First-principles data

r2SCAN meta-GGA predicts that a Nb-for-Hf substitution neighboring a N-for-O substitution in monoclinic hafnium dioxide (space group P2₁/c) (remark: the host may rearrange around N_O–Nb_Hf(+4); the host may rearrange around N_O(+3)) has a binding energy E_b (N(O)[+3] + Nb(Hf)[+1] → (N(O)–Nb(Hf))[+4], isolated defects minus complex) of -0.39 eV.